InSSbSe₂ (P3m1) by LDA (remark: without LO-TO splitting) => highest zone-center phonon frequency 226 cm⁻¹
O₆SeTe (R-3), +1.2% uniaxial strain along [0001] by r2SCAN (remark: without LO-TO splitting) => highest zone-center phonon frequency 785 cm⁻¹
Nb4VCrC2N4 (Cm), +1.5% biaxial strain in the (100) plane by r2SCAN (remark: without LO-TO splitting) => highest zone-center phonon frequency 646 cm⁻¹
AsLa₂Ni₂Si (P-6m2) by PBEsol (remark: without LO-TO splitting) => highest zone-center phonon frequency 318 cm⁻¹
BiInS₃ (C2/m) by HSE06+D3(BJ) (remark: without LO-TO splitting) => highest zone-center phonon frequency 324 cm⁻¹
Mg₂S₃TeZn₂ (P3m1) by MACE-MPA-0 (machine-learned potential) (remark: without LO-TO splitting) => highest zone-center phonon frequency 352 cm⁻¹
TaNbW2C2 (Pm) by PBEsol (remark: without LO-TO splitting) => highest zone-center phonon frequency 705 cm⁻¹
Nb6C2ON3 (Cm), +2.4% biaxial strain in the (001) plane by r2SCAN (remark: without LO-TO splitting) => highest zone-center phonon frequency 684 cm⁻¹